Simulation summary

## melt-quenched amorphous InGaZnO$_4$ (quench rate 3 K/ps), O atom (neighbours Ga at 1.90 Å (which has 3 O), Zn at 1.95 Å (4 O), Zn at 2.00 Å (4 O), Zn at 2.05 Å (4 O); 2.84 Å from the defect) at an O vacancy (charge +1; the missing O was bonded to 1 Ga and 3 Zn; nearest metals Ga at 1.9 Å, Zn at 2.1 Å, Zn at 2.8 Å, Zn at 3.1 Å and Ga at 3.3 Å)
LAK on r2SCAN geometries results
remark: a learned potential made the glass; it may ionize in a larger cell; this form is never the stable one in HSE06
local s spin magnetization inside the PAW sphere: 0.007 electrons
p-projected spin density integrated over the atomic PAW sphere: 0.062 electrons